At the r2SCAN level, the B_Si-B_Si complex in 4H-SiC (4H polytype, charge -1, C1 symmetry, atom: the defect's B with the shorter distance to its nearest C, with 3 C as neighbours) shows an Einstein wavenumber ν̃_E in the stiffest direction with the remaining atoms held fixed of 731 cm-1, a middle principal Einstein frequency of the atom with the rest of the lattice held fixed of 715 cm-1 and a lowest vibrational wavenumber from the single-atom partial Hessian (all other atoms frozen) of 493 cm-1. According to DD-PBE0 on HSE06 geometries, Li on Zn's site next to Li on Zn's site in wurtzite ZnO (space group P63mc) (charge -1, spin 1/2, about C1 symmetry, nucleus: Li with 4 O at 1.92 to 2.04 Å, part of the defect, 2.04 Å from the atom with the most spin) has a contact hyperfine coupling to the lithium-7 nucleus of -2.69 MHz, a dipolar HFCC A_dip of ⁷Li (A∥ = A_iso + 2A_dip) of 2.80 MHz, a nuclear quadrupole coupling constant of lithium-7 of -0.17 MHz and a N↑ − N↓ in the atom's Voronoi cell of -0.001 electrons. According to r2SCAN+rVV10 with HSE06 band edges, Cd_As in alpha-As2Se3 (4e Wyckoff site, 3 Se neighbours, mean distance 2.42 Å) (remark: this method missed its lab check) has an ε(+/-) − Ev of 0.57 eV and an Ec − ε(+/-) of 1.42 eV. According to HSE06, P_O in O6 Pb2 Ti1 Zr1 (space group R3m) (Wyckoff 9b, neighbors Zr ×1, Ti ×1, Pb ×1, avg. distance 2.19 Å) (remark: an unsure finite-size correction; the host's gap is unsure; not checked against measurements) has an ε(7+/3+) − Ev of 2.35 eV and an Ec − ε(7+/3+) of 1.56 eV. According to r2SCAN on HSE06 geometries, Re on Si's site in alpha-quartz SiO2 (space group P3221) (charge 0, spin 1/2, about C2 symmetry, nucleus: O with 2 Si at 1.61 to 1.62 Å, 3.47 Å from the atom with the most spin, mean of 2 alike) (remark: in a test radical the isotropic part was over 25% off the all-electron value) has a Fermi contact hyperfine coupling a_iso of ¹⁷O of -0.21 MHz and a ¹⁷O anisotropic hfi parameter (A∥ − a)/2 of -0.30 MHz. At the transition-state theory on HSE06-D3(BJ)//r2SCAN+rVV10 with a ωB97M-V cluster correction level, the etch step H(g) → H (on its neighbour Si), with the surface's Si-Si parted (the first reaction of H• near the Si-Si back bond of (*GeCl)(*Si)2SiCl) on Si0.5Ge0.5(100) 2×1 with a single Cl bonded to each dimer atom (near the site: one Si atom starts bonded to Si at 2.36, Si at 2.36, Si at 2.39, Ge at 2.41 Å, 1.22 nm² cell) (remark: r2SCAN+rVV10 missed its lab check on barriers; another bond may react more easily; one random arrangement of the alloy; semilocal DFT tends to lower or remove radicals' barriers; the saddle may be that of another motion) shows a log10 of the reaction rate per free site (s⁻¹) from the gas at 1 Torr and 25 °C of 4.0, a log10 of the reaction rate per free site (s⁻¹) from the gas at 1 Torr and 250 °C of 4.6 and a log10 of the reaction rate per free site (s⁻¹) from the gas at 1 Torr and 600 °C of 4.9. At the PBEsol ΔSCF on r2SCAN+rVV10 geometries level, a Si atom (bonded to H, and to O and 2 Ru of the surface) of intact adsorbed SiH2 on Ru(0001) surface with a 1/4 ML p(2×2) oxygen adlayer in hcp hollow sites (adsorbed at an areal density of 0.99/nm²) (remark: not checked against measurements; a bond of the surface opens) shows a XPS chemical shift of Si 2p3/2 vs. Si bonded to 2 H in SiH2(g) (adsorbate-free surface work function added) of -3.39 eV. At the rev-vdW-DF2 level, SiH3SiH2SiH2 on Ni-terminated δ-Ni2Si(100) (b < a < c setting) with 2.9 CH2CHCH2 nm⁻² preadsorbed (1.05 nm² surface supercell) (remark: the layer rearranges into a higher form than its reference, and a lower one may exist; an adsorbate has partly split) shows a Bader charge on the adsorbate (net) of 0.14 e, a ΔΦ_ads of 0.06 eV and a harmonic ν_max of the adsorbate of 2135 cm-1. At the r2SCAN+rVV10 level, a T-phase (P4mm) BaTiO3 (001) layer between two grounded Pt (001) contacts (single-domain abrupt model, 17 cation planes ending in BaO, fcc Pt strained to the film, every outermost cation at the top interface swapped for La, P pointing away from the top interface, planes counted from the interface P points away from) (remark: not checked against measurements) shows a cation ⟨q_Bader⟩ in cation layer 1 of 2.06 e, a cation ⟨q_Bader⟩ in cation layer 2 of 2.29 e, a cation ⟨q_Bader⟩ in cation layer 3 of 1.56 e, a cation ⟨q_Bader⟩ in cation layer 4 of 2.29 e, a cation ⟨q_Bader⟩ in cation layer 5 of 1.56 e and a cation ⟨q_Bader⟩ in cation layer 6 of 2.28 e. At the r2SCAN level, an O atom (bonded to 3 Ga; 2.62 Å from the defect) at an O vacancy holding one H (charge +1; as H on metal; the missing O was bonded to 3 Ga; nearest metals Ga at 1.9 Å, Ga at 2.1 Å, Ga at 2.1 Å, Ga at 3.0 Å and Ga at 3.2 Å) in Ga2O3 (amorphous) (remark: such values missed their lab check; a learned potential made the glass) shows a C_Q(¹⁷O) of 5.38 MHz and a quadrupole asymmetry parameter η of 0.32. According to rev-vdW-DF2, the band of the skeletal bend at Mo bonded to Cl, two O and S (one mode per cell) at the reacting site after the step S-H* + MoO2Cl2 → S-MoO2Cl* + HCl on dimerized Ge(100)-(2×1) slab with one Ge–SH and one Ge–H bond per dimer (all Ge–SH on the same side of the row) (1.3 nm² supercell) (remark: the product may have lower forms) has a band position (harmonic approximation) of 298 cm-1. According to HSE06, Mg on Hf's site next to a vacancy of O in HfZrO4 (space group Pc) (on the O site with 2 Hf + 1 Zr neighbours at a mean 2.11 Å, net spin 0 μB at charge +2 and 1 μB at charge +1) (remark: one charge is never the lowest (negative U); from an extrapolated curve; such values missed their lab check) has a relaxation energy in charge state +2, from the equilibrium geometry of charge state +1 of 2.79 eV and a relaxation energy in charge state +1, from the equilibrium geometry of charge state +2 of 4.37 eV.